Task: estimate the r²SCAN shifted to the HSE06 gap result for KInF3 (space group #12).
Answer: onset of direct absorption at 1 per μm 4.43 eV, calculated onset above band gap 0.55 eV, onset of direct absorption at 10 per μm 4.47 eV, direct absorption at 589 nm 0.00 per μm and efficiency of an ideal solar cell 0.5 μm thick by direct absorption 0.0 %

Task: estimate the r²SCAN+rVV10 shifted to the HSE06 gap result for C24H12B2N4S4 (space group #2).
Answer: refractive index at long wavelengths 2.26, electronic permittivity 5.09, birefringence at long wavelengths 1.179, birefringence at 589 nm 1.988, onset of direct absorption at 1 per μm 1.22 eV and calculated onset above band gap 0.01 eV

Q: What does r²SCAN+U give for EuPuF6 (space group R-3m)?
A: The resistivity times mean free path along worst axis is 94.7 ×10⁻¹⁶ Ω m² and the spin polarisation of current is 100 %.

Q: What does r²SCAN give for La3Ag4Ga2 (space group C2/m) (remark: metallic, and in good metals electrons carry most of the heat)?
A: The bulk over shear modulus is 3.22, the longitudinal sound speed is 3.36 km/s, the transverse sound speed is 1.58 km/s, the mean sound speed is 1.77 km/s, the Debye temperature is 182 K and the minimum lattice thermal conductivity is 0.43 W/(m K).

Q: What does r²SCAN give for La12Ni6Ag (space group #204)?
A: The nearest neighbours (Ni–Ni) is 2.58 Å, the nearest neighbours (La–Ni) is 2.73 Å and the nearest neighbours (La–Ag) is 3.65 Å.

Task: estimate the r²SCAN result for MgW2Ir3 (space group #123).
Answer: absorption of a small sphere in water (400 to 700 nm) 9.8 μm²/μm³ and absorption of a small sphere in water (700 to 1350 nm) 4.9 μm²/μm³

Q: What does r²SCAN give for B2 ScZn (space group #221)?
A: The shear modulus is 50.5 GPa, the Young's modulus is 126 GPa, the Poisson ratio is 0.25, the density is 4.96 g/cm³, the hydrostatic bulk modulus is 82.6 GPa and the universal anisotropy index is 1.3.

Task: estimate the r²SCAN result for WAl2 (space group #63).
Answer: wavelength (dip in reflectance) 600 nm and reflectance (dip in reflectance) 44 %

Task: estimate the HSE result for Tl2LaCeS4 (space group P2/m).
Answer: calculated least direct gap 2.68 eV

Task: estimate the r²SCAN result for Mg3Ag4Sn2 (space group #12).
Answer: permittivity at 633 nm (ε1) -6.6 and permittivity at 633 nm (ε2) 26

Task: estimate the r²SCAN result for Ti6CoBi2 (space group #189).
Answer: mean Bader basin volume (Ti) 13.3 Å³, mean Bader basin volume (Co) 22.3 Å³ and mean Bader basin volume (Bi) 31.4 Å³

Q: What does r²SCAN give for Ba2(OH)2BrCl (space group #156)?
A: The bulk modulus is 31 GPa.

Q: What does r²SCAN give for Sc3Zr4Al (space group Immm)?
A: The states at the Fermi level per eV per atom of its element (Sc 3d) is 0.63, the states at the Fermi level per eV per atom of its element (Zr 4d) is 0.85 and the states at the Fermi level per eV per atom of its element (Al 3p) is 0.32.

Q: What does r²SCAN give for Fe3Rh4 (space group #139)?
A: The shear modulus is 89.5 GPa, the Young's modulus is 235 GPa, the Poisson ratio is 0.32, the density is 10.2 g/cm³, the hydrostatic bulk modulus is 212 GPa and the universal anisotropy index is 0.99.

Q: What does HSE give for Cs2CeCo2O6 (space group #166)?
A: The sizes of the largest moments within atomic spheres (Co) is 2.78 μB and the sizes of the largest moments within atomic spheres (O) is 0.26 μB.

Task: estimate the r²SCAN result for HfTi2Ni2Pd2As4 (space group #6).
Answer: elastic constant (C11) 197 GPa, elastic constant (C12) 108 GPa, elastic constant (C13) 95.2 GPa, elastic constant (C22) 218 GPa, elastic constant (C23) 114 GPa and elastic constant (C33) 258 GPa